Q: What does r2SCAN+rVV10 give for a two-dimensional (2D) nanosheet of ordered AlTe0.5Se0.5 [R3m, No. 160] (4-layer) (remark: doubtful)?
A: The electron affinity is 3.67 eV.